Compound & Case & Method & Remark & Result \\
\hline
Hf at the Ru/TiN coincidence phase boundary, (0001) plane of Ru against the Ti-terminated (111) plane of TiN & solute coverage 1 atom per 1.01 nm², 16:13 coincidence cell, 13.9° rotation, TiN strained 0.3% and 0.3% & r2SCAN & not checked against measurements; an idealized interface, with no sites tried inside the TiN; the conductor would break within itself first & E_seg,FS (solute, bulk Ru substitutional site to TiN fracture surface, negative if bound) 1.79 eV \\
Mn-doped Ru(0001)/bilayer graphene coincidence interface & 0.82 nm² per solute atom, 13:16 coincidence of surface unit cells, 13.9° in-plane rotation, strain in graphene of -1% and -1% & r²SCAN+rVV10 & not checked against measurements; an idealized interface, with no sites tried inside the graphene & free-surface segregation energy from a substitutional site in bulk Ru (negative if bound) (solute on the graphene fracture surface) 3.06 eV \\